Computed values

Compound	Space group	Case	Method	Result
four-layer hexagonal barium ruthenate	-	T = 600 K	r2SCAN	κ_L 1.7 W/(m·K); κ_L (isotopically pure) 1.7 W/(m·K); κ_lat (grain size 100 nm) 1.5 W/(m·K); lattice thermal diffusivity (D_lat) 0.59 mm²/s; heat capacity at constant volume (C_v) 2.88 MJ/(m³ K); anharmonic phonon line width in % of frequency (heat-capacity-weighted average) 5.0
Na2ZnGeO4	Pc	at 600 K	r2SCAN	κ_L,a 3.3 W/(m·K); lattice thermal conductivity κ_l in the b direction 2.6 W/(m·K); c-axis phonon thermal conductivity k_ph 3.6 W/(m·K)
KLaO2	R-3m	at 300 K	r2SCAN	κ_L 4.7 W/(m·K); κ_L (isotopically pure) 4.7 W/(m·K); κ_lat (grain size 100 nm) 3.5 W/(m·K); lattice thermal diffusivity (D_lat) 2.3 mm²/s; heat capacity at constant volume (C_v) 2.01 MJ/(m³ K); anharmonic phonon line width in % of frequency (heat-capacity-weighted average) 3.5
O8P2SrZr	P-1, triclinic	T = 600 K	r2SCAN	κ_L,a 1.5 W/(m·K); lattice thermal conductivity κ_l in the b direction 1.1 W/(m·K); c-axis phonon thermal conductivity k_ph 1.1 W/(m·K)
O8P2SbV	P21/m, monoclinic	T = 300 K	r²SCAN+U	κ_L,a 3.1 W/(m·K); lattice thermal conductivity κ_l in the b direction 3.5 W/(m·K); c-axis phonon thermal conductivity k_ph 3.9 W/(m·K)